orthorhombic Mn3CuAu2Sn2 (space group Amm2)
functional: PBE
remark: doubtful: the cell and its end members may not have kept one structure
energy relative to the composition-weighted average of Mn3Cu3Sn2 and Mn3Au3Sn2 in their Amm2 forms: 8.132 meV/atom